Simulation summary

| formula | space group | method | excess enthalpy over a mechanical mixture of R3m InGaAsBi and R3m InGaAsSb [meV per atom] | maximum zone-centre vibrational frequency of the computational cell [1/cm] |
|---|---|---|---|---|
| In$_{4}$Ga$_{4}$As$_{4}$BiSb$_{3}$ | R3m | PBEsol | 1.237 | 239.9 |